Calculated properties

InGa₂As₃ in P6₃mc, No. 186 (on the lattice of InGa2Sb3) was studied in PET-OMat-S+D3(BJ) (machine-learned potential), where its C44 equals 22.72 GPa, its ν_VRH equals 0.018, its aggregate compressional wave velocity V_P equals 3.465 km s⁻¹, its v_t (polycrystal) equals 2.428 km s⁻¹ and its elastic-constant Debye temperature T_D equals 250.1 K. Within GGA-PBE, PbSn₂C₃ in P3m1, No. 156 is found to have a harmonic average of the effective mass of holes over crystal directions of 0.094 mₑ, a G_VRH of 76.95 GPa, a Young's modulus (Voigt–Reuss–Hill average) of 184.8 GPa, a C11 of 221.5 GPa, a C12 of 52.19 GPa and a C13 of 35.26 GPa. Within SevenNet-0 (machine-learned potential), ordered CuCl₀.₅I₀.₅ in P3m1, No. 156 is found to have a C44 of 8.42 GPa. Ru₃Ni in Immm, No. 71 (on the lattice of Ru3Al) was studied in TPSS, where its density of states within about 0.2 eV of the Fermi energy equals 1.210 states/eV per atom and its average v_F equals 3.108 10⁵ m/s.